{"formula": "low-cristobalite SiO₂(101) (single-silanol coverage: 4.9 nm⁻²)", "case": "band of the bend of CH bonded to two C and Ru (mixed with the Si-O stretch of OH bonded to Ru and Si; the 5th highest in wavenumber of 5 such; 7 modes per cell) at the reacting site after the step O-H* + RuCp2 → O-Ru(C5H5)* + CpH, in-plane cell area of 1.6 nm²", "xc": "r²SCAN+rVV10", "remark": "such values missed their lab check in r2SCAN+rVV10; the product may have lower forms", "intensity-weighted harmonic frequency ΣI_iω_i/ΣI_i [cm^-1]": 853, "harmonic wavenumber after deuteration (H → D) [cm^-1]": 729}
{"formula": "otherwise H-covered Si(110)", "case": "band of the bend of GeH bonded to Ge and two Si (2 modes per cell) at the reacting site before the step GeH3* → GeH* + H2(g) (at two bonded surface atoms (Ge-GeH3 and Ge-H)), 1.3 nm² cell", "xc": "r²SCAN+rVV10", "intensity-weighted harmonic frequency ΣI_iω_i/ΣI_i [cm^-1]": 579, "harmonic wavenumber after deuteration (H → D) [cm^-1]": 416}